Computed values

When the (001) face of cubic PdSe2 (Pa-3) (9.4 Å thick) is calculated with LDA (remark: doubtful: it includes the strain energy of another functional's geometry), the surface formation energy is 0.50 J m-2.